{"compound": "SiO₂/Si₀.₇₅Ge₀.₂₅(001) strained to Si", "system": "Si dangling bond (backed by two Si and one Ge, a model of the Pb1 centre) near the interface, Si₀.₇₅Ge₀.₂₅ side of interface 1, d = 1.0 Å", "method": "HSE06", "remark": "one site in one model; this method missed its lab check", "Fermi-contact term A_iso for Si-29, atom of highest spin density, q = 0 [MHz]": -332.4}
{"compound": "CuAl₂ (copper dialuminide)", "space_group": "I4/mcm, no. 140", "system": "randomly distributed H interstitials, c = 2.9/100 per lattice site, no phonons, direction-averaged", "method": "LDA + Kubo-Greenwood on PBEsol geometries", "remark": "not checked against measurements; over 15% unsure, as the sampled cells differ", "residual electrical resistivity [μΩ·cm]": 6.2, "ρ_res/c (c = defect concentration) [μΩ cm per % of sites]": 2.2}
{"compound": "CaF₂ (calcium fluoride)", "space_group": "Fm3̄m, no. 225", "system": "Ga_Ca defect", "method": "r²SCAN", "remark": "this charge state isn't settled", "QTAIM charge of the Ga atom with the defect in the +1 charge state [e]": 2.19, "QTAIM charge of the Ga atom with the defect in the -1 charge state [e]": 0.91, "QTAIM charge of the Ga atom with the defect in the -4 charge state [e]": -1.07}
{"compound": "nitrogen atom adsorbed on the clean (110) facet of GaAs", "system": "surface concentration 0.74E14 cm-2", "method": "r²SCAN+rVV10", "remark": "a bond of the surface opens", "Q_Bader(adsorbate), net [e]": -1.47, "vacuum level shift ΔE_vac due to adsorption [eV]": -0.06, "adsorbate magnetic moment, Hirshfeld spin analysis, magnitude [Bohr magnetons]": 0.22}
{"compound": "monoclinic hafnia", "space_group": "P2₁/c, no. 14", "system": "As_Hf defect, M_tot = 0 μ_B at q = +1, M_tot = 1 μ_B at q = 0", "method": "HISS + one-dimensional multiphonon theory with HSE06 coupling", "remark": "one charge is never the lowest (negative U); from an extrapolated curve; other routes probably dominate; depends on where the coupling is taken; such values missed their lab check badly, and real capture can be far faster", "direct multiphonon electron capture cross-section at 300 K, charge state +1 [cm²]": 8.1e-16}
{"compound": "polar orthorhombic (Pca21) Hf0.25Zr0.75O2 with Ca on 3.12% of the cation sites and compensating vacancies on 1.56% of the O sites", "system": "stress-free, one quasi-random Zr24Hf7CaO63 cell, single domain, axis 1 the long one and 3 along the polarization as counted from fluorite", "method": "r²SCAN+rVV10", "remark": "not checked against measurements", "stiffness tensor element c11 [GPa]": 370, "stiffness tensor element c22 [GPa]": 379, "stiffness tensor element c33 [GPa]": 376, "stiffness tensor element c23 [GPa]": 126, "stiffness tensor element c13 [GPa]": 115, "stiffness tensor element c12 [GPa]": 147}
{"compound": "single Ru adatom on Ru(0001) with 25% of the surface-layer atoms replaced by Zn", "method": "RPBE", "remark": "the same calculation in r2SCAN+rVV10 missed its lab check on metal adatoms; the added element's arrangement is assumed", "E_ads (vs. isolated atom, negative = bound) [eV]": -5.051}
{"compound": "TaF5 adsorbed on bare TiN(100)", "system": "coverage 0.86 per nm², intact", "method": "r²SCAN+rVV10", "shortest interfacial F-Ti bond, adsorbate F to substrate Ti [Å]": 2.17, "shortest interfacial Ta-N bond, adsorbate Ta to substrate N [Å]": 2.03, "largest Ta-F bond length change, adsorbed minus free molecule [Å]": 0.131}
{"compound": "the gas-phase reaction Mn(MeCp)(CO)3 + H2O → Mn(OH)(CO)3 + MeCpH", "method": "ωB97M(2)//PBE0-D3(BJ)", "remark": "not checked against measurements; the saddle lies below the separated products; far from the other functionals; the barrier from the reactants' complex may be much higher", "ΔH^‡ at 298 K for one step, referenced to isolated reactants [kJ mol⁻¹]": 248.9}
{"compound": "the gas-phase reaction Zn(iBu)Cl → ZnCl + iBu", "method": "PBE0-D3(BJ)", "Zn-C bond length to the leaving ligand in the reactant [Å]": 1.929, "total Mayer-Wiberg bond order to the leaving ligand": 0.65, "relaxed force constant of the breaking bond [N/m]": 222, "total Bader charge of the departing ligand in the reactant complex [e]": -0.29, "ΔE_elec for dissociation into unrelaxed fragments [kJ mol⁻¹]": 330}
{"compound": "InGaZnO₄ quenched into the amorphous state at 3 K ps⁻¹", "system": "In atom (bonded to 6 O at 2.06 to 2.45 Å), pristine structure from quench run 1", "method": "r²SCAN with semicore states", "remark": "such values missed their lab check, which had only other elements; a learned potential made the glass; the sign means little, as η is near 1", "¹¹⁵In NQCC (C_Q) [MHz]": 192}
{"compound": "antipolar orthorhombic (Pbca) Hf0.5Zr0.5O2 with Sr on 6.25% of the cation sites and compensating vacancies on 3.12% of the O sites", "system": "stress-free, one quasi-random Hf15Zr15Sr2O62 cell", "method": "LDA", "remark": "not checked against measurements", "energy above the polar orthorhombic phase (Pca2_1) [meV per formula unit]": -20.6}
{"compound": "silicon (100) surface in the 2×1 reconstruction with one hydrogen atom bonded to each dimer atom", "system": "O atom (bonded to 2 Si of the surface) of reacted RuO4 (split into O2Ru (on Si) and 2 × O (on Si)), areal coverage of 0.85 per square nanometer", "method": "r²SCAN ΔSCF on r²SCAN+rVV10 geometries", "remark": "not checked against measurements; other products may be lower", "O 1s binding energy shift relative to O bonded to Ru in gas-phase RuO₄ [eV]": -3.47, "O 1s initial-state shift vs. Ru-bound O in RuO₄(g) [eV]": -2.22, "final-state component ΔE_final of the O 1s shift from O bonded to Ru in RuO₄ gas [eV]": -1.25}
{"compound": "vacuum-separated ZrO₂ (011) slab containing 8 cation planes and constructed from the non-centrosymmetric orthorhombic structure (space group Pca2_1)", "system": "polar c axis, 1 O replaced by 2 F apiece on each surface per 38 Å² cell, faces labeled by the as-cut polarization", "method": "r²SCAN+rVV10", "remark": "not checked against measurements; the film left that phase as it relaxed, and what it became depends on the search; rough, as the bare film leaves this phase", "E_sub per substitution of 2 F for one O on the pristine slab, using HF and producing H₂O (negative when energetically favoured) [eV]": -2.262}
{"compound": "amorphous In-Ga-Zn-O (In:Ga:Zn = 1:3:6)", "system": "Zn atom (neighbours O at 1.93, 1.97 and 2.06 Å; nearest metal Ga at 2.97 Å; 1.91 Å from the defect) at an O vacancy (charge +1; the missing O was bonded to 1 Ga and 3 Zn; nearest metals Ga at 1.8 Å, Zn at 1.9 Å, Zn at 2.3 Å, Zn at 2.7 Å and Zn at 3.0 Å)", "method": "LAK on r²SCAN geometries", "remark": "not checked against measurements; a learned potential made the glass; the isotropic part lacks core polarization; this form is never the stable one in HSE06", "isotropic HFCC of ⁶⁷Zn [MHz]": 116, "smallest-magnitude principal value of the ⁶⁷Zn hyperfine tensor [MHz]": 106, "⁶⁷Zn hyperfine coupling Ayy (intermediate-magnitude principal value) [MHz]": 110, "principal ⁶⁷Zn HFCC (largest in magnitude) [MHz]": 133}
{"compound": "reaction ScBr* → Sc* + Br* on Al/Sc-terminated Al3Sc(111) precovered with 12.1 N per nm²", "system": "surface cell area 1.16 nm²", "method": "harmonic transition-state theory on optB88-vdW//rev-vdW-DF2", "remark": "the same calculation in rev-vdW-DF2 missed its lab check on clean surfaces' barriers; the surface itself rearranges; the layer rearranges into a higher form than its reference, and a lower one may exist; the layer rearranges into a lower form than its reference; an adsorbed state may be short-lived; the layer has a lower arrangement that the search missed; the barrier may be too high, as the path starts above the reactants' lowest state; the saddle has no imaginary mode on a rigid slab; may include a further rebuilding of the surface", "log10 of the reverse reaction rate per site in s⁻¹ at unit coverages and 300 °C": 6.2}
{"compound": "gas-phase ion-pair formation e⁻ + SiMe3Cl → SiMe3⁺ + Cl⁻ + e⁻", "method": "ωB97M-V//ωB97X-D3(BJ)", "remark": "not checked against measurements", "0 K thermochemical limit for the reaction [eV]": 7.62}
{"compound": "the reaction MoBr4(g) + 4/3 Si3H8(g) → MoSi2(s) + 2 SiBr2(g) + 16/3 H2(g)", "method": "rev-vdW-DF2", "remark": "this method missed its lab check, putting depositions too far uphill", "reaction energy from total electronic energies [eV]": -1.64, "Gibbs free energy of reaction at 200 °C and 1 bar partial pressure of each gas [eV]": -4.44, "Gibbs free energy of reaction at 300 °C and 1 bar partial pressure of each gas [eV]": -4.96, "Gibbs free energy of reaction at 400 °C and 1 bar partial pressure of each gas [eV]": -5.48}
{"compound": "CH₃NCCH₂ on MnP-type RhSi(011), Si-terminated, in the b < a < c axis setting", "method": "optB88-vdW//rev-vdW-DF2", "remark": "the same calculation in rev-vdW-DF2 missed its lab check", "adsorption energy (negative values indicate binding) [eV]": -2.18, "formation energy referenced to gas-phase CH₄, NH₃ and H₂ [eV]": 2.84}
{"compound": "gas-phase dissociation CoCp(N2)⁺ → CoCp⁺ + N2", "method": "ωB97M-V//ωB97X-D3(BJ)", "remark": "not checked against measurements", "reaction energy for dissociation at 0 K [eV]": 0.84}
{"compound": "the gas-phase ion-pair formation e⁻ + GeH2Me2 → GeHMe2⁺ + H⁻ + e⁻", "method": "ωB97M-V//ωB97X-D3(BJ)", "remark": "not checked against measurements", "0 K thermochemical limit for the reaction [eV]": 9.51}
{"compound": "aqueous conversion of [Ni(S2O3)(H2O)5] (octahedral, triplet, ligand bound by 1 S) to [Ni(S2O3)(H2O)4] (octahedral, triplet, ligand bound by 1 S and 1 sulfuryl O)", "system": "balanced by liquid water; ligand, in any protonation state: thiosulfate", "method": "ωB97M-V/SMD//B3LYP-D4 with 12 explicit outer waters and a learned potential's vibrations", "remark": "not checked against measurements; unsure by about 10 kJ/mol", "standard Gibbs free energy change at 25 °C [kJ mol⁻¹]": 2.0}
{"compound": "Cd-substituted polar orthorhombic ZrO₂ with Cd on 3.12% of cation sites and 1.56% of the O sites vacant to compensate it", "system": "zero stress, single Zr₃₁CdO₆₃ SQS, homogeneous polarization switching via Pbcm, O ions crossing the cation planes", "method": "LDA", "remark": "the same calculation in r2SCAN+rVV10 missed its lab check; real films switch at far lower fields", "forward intrinsic coercive field (maximum-slope estimate from the switching path) [MV/cm]": 14.9, "intrinsic Ec from the steepest slope of the path (backward) [MV/cm]": 14.9}
{"compound": "single Al atom adsorbed on Cu(111)", "method": "PBEsol", "remark": "the same calculation in r2SCAN+rVV10 missed its lab check on barriers", "hopping barrier along the easiest diffusion direction [eV]": 0.048}